Tl3Na2CsCl6 [C2/m] by hybrid DFT (HSE06) → theoretical band gap 4.2 eV